DFT results

formula; symmetry; experiment; theory; result
FeB; P-6m2; FeB (Pnma): density = 6.75 g/cm³; DFT-r2SCAN; "density 6.90 g/cm³; energy above competing phases 332 meV/atom; cohesive energy 5.35 eV/atom; states at Fermi level 0.33 per eV per atom"
Al5BeZnAg5Te12; C2; -; HSEsol; density 5.46 g/cm³
Hf7YbO6N6; Pa-3; -; DFT-r2SCAN; "density 10.38 g/cm³; energy above competing phases 40 meV/atom; cohesive energy 7.36 eV/atom"
Gd3As5O12; I-43m; -; DFT-r2SCAN; "density 5.76 g/cm³; energy above competing phases 49 meV/atom; cohesive energy 5.29 eV/atom"
PbInNb16Si6C8; P-62m; -; DFT-r2SCAN; "density 7.43 g/cm³; energy above competing phases 91 meV/atom; cohesive energy 6.72 eV/atom; states at Fermi level 0.38 per eV per atom"
V26Pa; Im-3m; -; DFT-r2SCAN; "density 6.93 g/cm³; cohesive energy 4.75 eV/atom; states at Fermi level 1.13 per eV per atom"
GdCa6NaF16; Cm; -; DFT-r2SCAN; "density 4.02 g/cm³; energy above competing phases 37 meV/atom"
MoO2Cl2; Cmc21; MoO2Cl2 (phase not stated): density = 3.31 g/cm³ (290 K); r²SCAN+rVV10; "density 3.24 g/cm³; energy above competing phases -38 meV/atom; cohesive energy 4.53 eV/atom"